Calculated properties

r2SCAN+U+rVV10 gives Cl₆SnTlV (space group #149) a magnetization M of 0.2 Bohr magnetons per atom.
r2SCAN predicts that Ba2Mg6PdZn (space group Fm-3m) has a magnetization M of 0.2 Bohr magnetons per atom.